First-principles data

When CH<sub>3</sub>CH(CH<sub>3</sub>)OH(a) → CH<sub>3</sub>C(CH<sub>3</sub>)OH(a) + H(a) on Rh(111) precovered with 1.3 hexafluoroacetylacetonato ligands/nm² (1.57 nm² cell, hfac: hexafluoroacetylacetonate) is calculated with r2SCAN+rVV10//rev-vdW-DF2 (remark: the same calculation in rev-vdW-DF2 missed its lab check on clean surfaces' barriers; any barrier to entering the layer is left out; the slab's lower magnetic state isn't used), the transition-state energy relative to the gas-phase reactant is -0.54 eV.